First-principles data

With optB88-vdW//rev-vdW-DF2, we obtain for the reaction AlH(CH3)2Cl* → AlH(CH3)2* + Cl* on Al-terminated Al3Ti(110) (remark: this method puts whole depositions too far uphill) a reaction energy with each species adsorbed separately of 0.12 eV.
Calculations on the gas-phase dissociative ionization e⁻ + As(SiMe3)Cl2 → As(SiMe3)Cl + Cl⁺ + 2 e⁻ with r2SCAN-D4//ωB97X-D3(BJ) (remark: not checked against measurements) yield a thermochemical threshold Eth(0 K) of 16.27 eV.
With ωB97M-V//ωB97X-D3(BJ), we obtain for gaseous CH3P(O)OH (remark: not checked against measurements) a first adiabatic ionization energy of 7.46 eV.
With transition-state theory on ωB97M-V//r2SCAN+rVV10, we obtain for (cyclopentadienyl)tris(dimethylamido)hafnium adsorbed on a full inhibitor layer of butyltrihydroxysilane (bound by Si(nBu)(OH)3 + NH2* → SiC4H11O3* + NH3; 3.4 per nm²), less one molecule per cell, on amorphous Si3N4 surface with 4.3 NH2 nm⁻² and 4.3 NH nm⁻² (1.16 nm² slab cell, gas phase at 10 Pa) (remark: not checked against measurements; one patch of a glass that a learned potential made; the reference layer relaxed to a lower form; the slab has a lower form; with estimated vibrations) a log10(θ) at adsorption-desorption equilibrium for the intact molecule, 250 °C, reactions ignored of -4.3.